r2SCAN gives orthorhombic BaErCuS₃ (space group Cmcm) a mean phonon frequency (Ba) of 85 cm-1, a mean phonon frequency (Er) of 107 cm-1, a mean phonon frequency (Cu) of 117 cm-1 and a mean phonon frequency (S) of 236 cm-1.
r2SCAN+rVV10 gives tetragonal Mg₃MnTe₄ (space group P4̄m2) a mean phonon frequency (Mg) of 229 cm-1, a mean phonon frequency (Mn) of 154 cm-1 and a mean phonon frequency (Te) of 94 cm-1.
r2SCAN gives hexagonal HfFe₆Ge₆ (space group P6/mmm) a mean phonon frequency (Hf) of 111 cm-1, a mean phonon frequency (Fe) of 220 cm-1 and a mean phonon frequency (Ge) of 170 cm-1.
r2SCAN predicts that inverse spinel nickel indium sulfide (space group Imma) has a mean phonon frequency (Ni) of 155 cm-1, a mean phonon frequency (In) of 124 cm-1 and a mean phonon frequency (S) of 249 cm-1.
r2SCAN predicts that orthorhombic CsNa₃P₄O₁₂·4H₂O (space group Imm2) has a mean phonon frequency (Cs) of 50 cm-1, a mean phonon frequency (Na) of 192 cm-1, a mean phonon frequency (H) of 1697 cm-1, a mean phonon frequency (P) of 630 cm-1 and a mean phonon frequency (O) of 472 cm-1.
r2SCAN gives orthorhombic Mg₂OSe (space group Pmmn) a mean phonon frequency (Mg) of 272 cm-1, a mean phonon frequency (O) of 429 cm-1 and a mean phonon frequency (Se) of 140 cm-1.
r2SCAN predicts that monoclinic MnHC₂O₃ (space group P2₁/c) has a mean phonon frequency (Mn) of 178 cm-1, a mean phonon frequency (H) of 1655 cm-1, a mean phonon frequency (C) of 907 cm-1 and a mean phonon frequency (O) of 449 cm-1.
r2SCAN gives Ba2Y(CO3)2F3 (space group Pbcn) a mean phonon frequency (Ba) of 105 cm-1, a mean phonon frequency (Y) of 192 cm-1, a mean phonon frequency (C) of 1011 cm-1, a mean phonon frequency (O) of 504 cm-1 and a mean phonon frequency (F) of 246 cm-1.